DFT results

We ran HSE06 on BaLaCl$_5$ (space group C2/c) and found that its calculated bandgap energy is 5.6 eV. We ran r2SCAN+D3(BJ) on Bi$_3$S$_3$O$_2$ (space group I4/mmm) and found that its calculated direct gap E$_g$,dir is 0.550 eV.